First-principles data

Pd₃CoFe₂ (101) surface [P4/mmm, tetragonal], thickness t = 10.3 Å | vdW-DF-cx | electron work function: 4.30 eV
TiPt3S3Se5 [Cm], neutral Se vacancy (site 5 of 5), 24-atom cell, from the pure elements | vdW-DF (remark: doubtful: it includes the strain energy of another functional's geometry) | E_form: 1.25 eV
PdPt₃Co₄ [P4/mmm, tetragonal], Ir incorporated on the Pt sublattice (site 1 of 2), x_Ir = 8.33% | TM | density of states within about 0.4 eV of the Fermi energy: 1.027 states/eV per atom | spin polarization ratio near the Fermi energy: -53.96 % | net spin magnetization integrated over the cell: 36.35 Bohr magnetons | highest spin moment of any atom: 1.953 Bohr magnetons
HgLiCsF₆ (112̄0) surface [P312, trigonal], thickness t = 10.9 Å | DFT-LDA (remark: doubtful: the cells may differ in a second way, such as a distortion that only some of them made, so their differences needn't come from the stated change) | VBM depth below vacuum: 7.97 eV
BiCa₃O₆ [R3̄, rhombohedral], neutral vacant Bi site (site 2 of 2), 40-atom cell, chemical potentials of the pure elements | r2SCAN+rVV10 (remark: doubtful: it includes the strain energy of another functional's geometry) | E_form: 4.46 eV
Ag₂Au₄Pd₅ (010) surface [P1̄, triclinic], thickness t = 4.8 Å | HSE06 hybrid DFT | computed band gap: 0.00 eV
pyrite-type PdN₂ (001) surface, thickness t = 9.7 Å | HSE06 hybrid DFT | computed band gap: 0.16 eV
ordered In₀.₈Ga₀.₂As₀.₆Sb₀.₄ (112̄0) surface [R3m, rhombohedral], thickness t = 4.4 Å | HSE12+SOC | computed band gap: 2.14 eV
Nb₁₂TaSb₃ [Pmmm, orthorhombic] | r2SCAN meta-GGA | a: 5.280 Å | cell length b: 5.287 Å | c lattice constant: 10.56 Å
BaSe₃ [Cmcm, orthorhombic] | HISS | bulk modulus K: 20 GPa
Hf2V2C3N [Pmmm], neutral H interstitial, 32-atom cell | PBEsol+DMFT | max. long-lived d moment (PM state): 0.574 Bohr magnetons | largest unscreened (instantaneous) d-shell local moment: 1.849 Bohr magnetons
Nb₂C [P3̄m1, trigonal], O incorporated on the C sublattice, 1 of 9 replaced | DFT (PBEsol) | substitutional energy: -2.09 eV
W₂Fe₃V₃Zr₂Hf₂ [R3m, rhombohedral] | r2SCAN meta-GGA | magnetization M: 0.35 μB/atom
Sr3InRhO6 [R-3c], Ru substituting for Rh, 1 in 4 | r2SCAN meta-GGA | a: 9.638 Å | c lattice constant: 11.44 Å | average nearest-neighbor distance at the 6-coordinate dopant site: 2.066 Å | relative change in mean atomic volume: 0.248 %
Hg₂Ca [P6/mmm, hexagonal] | TM | density of states within about 0.4 eV of the Fermi energy: 0.483 states/eV per atom
ordered Sr₀.₂₅Ca₀.₇₅ZrO₃ [Pm, monoclinic] | r2SCAN meta-GGA | volume per atom: 13.2 A^3/atom